Simulation summary

Q: What does r2SCAN+U+rVV10 give for Rb2LiVCl6 (C2/m)?
A: The formation energy per atom is -1.98 eV per atom.

Task: estimate the r2SCAN+rVV10 result for C14H11N3O2S (P-1).
Answer: sulfur electric field gradient (V_zz) -21.4 ×10²¹ V/m², EFG asymmetry parameter η at the S site 0.70, absolute value of eQV_zz/h at the sulfur nucleus 35.9 MHz and maximum sulfur nuclear quadrupole resonance (NQR) frequency 19.4 MHz

Q: What does r²SCAN give for AsNaO5Pu (C2/c)?
A: The effective electron mass in the c direction is 1.8 m0.

Task: estimate the r²SCAN result for AgPd14Sb (P4/mmm).
Answer: bare plasma frequency ω_pl 3.83 eV, square root of the mean-square Fermi velocity 2.74 ×10⁵ m/s, product of electrical resistivity ρ and carrier mean free path λ 10.6 ×10⁻¹⁶ Ω m², ħω_p,min 3.58 eV, maximum plasma frequency 3.95 eV and ρ × λ (best axis) 10.1 ×10⁻¹⁶ Ω m²

Task: estimate the r2SCAN+rVV10 shifted to the HSE06 gap result for AsCl2Rb5Se4 (Amm2).
Answer: refractive index along the a axis at 589 nm 1.93, real part of the refractive index for E ∥ b at 589 nm 1.95 and c-axis refractive index at 589 nm 1.94

Q: What does r2SCAN+rVV10 give for Ag5Br4F2 (C2/m)?
A: The unscreened Drude plasma frequency ħω_p is 1.51 eV, the smallest eigenvalue of the unscreened plasma frequency tensor is 0.74 eV, the lowest bulk plasmon energy is 1.61 eV, the extent of the optically clear region above the plasmon energy is 0.00 eV, the fraction of incident sunlight absorbed by an opaque specimen is 81 % and the luminous transmittance of a 10 nm thick film is 93 %.

Task: estimate the r²SCAN result for PtRhF6 (P-1).
Answer: compression modulus 57 GPa

Q: What does r2SCAN+rVV10 shifted to the HSE06 gap give for At2Cl4Cs2Pd (I4/mmm)?
A: The refractive index at 589 nm (E ⊥ c) is 2.30 and the c-axis refractive index at 589 nm is 3.60.

Task: estimate the r²SCAN result for ScMn6Ge6 (P6/mmm).
Answer: L* 76, color coordinate a* 6, b* value 3 and C* value in CIELAB color space 6

Q: What does r²SCAN give for CuGaPtTi (F-43m)?
A: The intensity reflection coefficient at 450 nm is 43 %, the intensity reflection coefficient at 550 nm is 46 %, the intensity reflection coefficient at 633 nm is 49 % and the intensity reflection coefficient at 650 nm is 50 %.

Q: What does r2SCAN+rVV10 shifted to the HSE06 gap give for Cu3S8Ta2Tl3 (C2)?
A: The absorption threshold for vertical transitions at α = 1 μm⁻¹ is 3.10 eV, the computed offset of the absorption onset above the band gap is 0.48 eV, the absorption threshold for vertical transitions at α = 10 μm⁻¹ is 3.29 eV, the α at 589 nm (direct transitions only) is 0.00 per μm and the maximum theoretical PV efficiency for a 0.5-micrometer-thick absorber (direct absorption only) is 3.0 %.

Q: What does r²SCAN give for Mg2Ni3Si Laves phase?
A: The shortest Ni–Si bond length is 2.32 Å and the shortest Mg–Ni bond length is 2.69 Å.

Q: What does HSE give for Se4Sn2Zr (Pbam)?
A: The computed E_gap is 1.01 eV.

Task: estimate the HSE result for Li4Se8Sn3 (R-3m).
Answer: computed minimum vertical gap between the valence and conduction bands 1.20 eV, computed electronic band gap E_g with SOC included 1.07 eV and computed E_g^dir (with SOC) 1.11 eV

Task: estimate the HSE result for Cl7Fr3Mn2 (I4/mmm).
Answer: largest absolute integrated magnetization in any Mn atomic sphere 4.48 μB

Q: What does r²SCAN give for Al3TiN4 (Pm-3m)?
A: The μ_0M is 0.037 T and the spin polarisation at the Fermi level is 8 %.

Task: estimate the r²SCAN result for SrRuRhAs2 (I-4m2).
Answer: bare plasma frequency ω_pl 3.41 eV, square root of the mean-square Fermi velocity 4.93 ×10⁵ m/s, product of electrical resistivity ρ and carrier mean free path λ 22.7 ×10⁻¹⁶ Ω m², ħω_p,min 2.39 eV, maximum plasma frequency 3.81 eV and ρ × λ (best axis) 19.1 ×10⁻¹⁶ Ω m²

Q: What does r²SCAN give for ScSiSm (I4/mmm)?
A: The Bader volume averaged over Sm sites is 22.2 Å³, the Bader volume averaged over Sc sites is 14.7 Å³ and the Bader volume averaged over Si sites is 33.6 Å³.

Q: What does r²SCAN give for Ag2YZn4 (I4/mmm)?
A: The L* is 80, the color coordinate a* is 0.00, the b* value is 1 and the C* value in CIELAB color space is 1.

Q: What does r2SCAN+rVV10 give for Al2NiSe4 (R-3m)?
A: The first-order pressure coefficient of the electronic gap is -28.0 meV/GPa, the computed volume deformation potential of the band gap a_V is 1.01 eV, the computed hydrostatic deformation potential of the lowest direct gap (dE/d ln V) is 1.04 eV, the volume dependence of the magnetic moment, ∂ln m/∂ln V is 0.14 and the bulk modulus is 35.9 GPa.

Task: estimate the r²SCAN result for KZn(HPO4)(H2PO4)·H2O (P-1).
Answer: phosphorus 3p occupation number per atom 1.1, band center ε_3p − E_VBM of occupied P states -5.25 eV, oxygen 2p occupation number per atom 5.1 and band center ε_2p − E_VBM of occupied O states -3.06 eV

Q: What does r2SCAN shifted to the HSE06 gap give for CaIn2S4 (Imma)?
A: The refractive index along the a axis at 589 nm is 2.58, the real part of the refractive index for E ∥ b at 589 nm is 2.64 and the c-axis refractive index at 589 nm is 2.61.

Task: estimate the r2SCAN+rVV10 result for AuBr3H4N (Pmc21).
Answer: elastic modulus c44 12.5 GPa, elastic modulus c55 12.3 GPa and elastic modulus c66 2.0 GPa

Task: estimate the r²SCAN result for ScNbIr2Sb2 (Pmn21).
Answer: effective mass of holes in the a direction 0.33 m0 and c-axis hole mass m_h,c 0.77 m0